First-principles data

With r2SCAN, we obtain for Fe₄RuIr₅ (P4/mmm, No. 123) a Drude plasma energy ħΩ_p of 4.15 eV, a vF,rms of 3.83 ×10⁵ m/s, a ρλ of 11.9 ×10⁻¹⁶ Ω m², a smallest principal plasma frequency of 2.75 eV, an ωp,max of 4.69 eV and a product of resistivity and electron mean free path along the most favourable axis of 9.56 ×10⁻¹⁶ Ω m².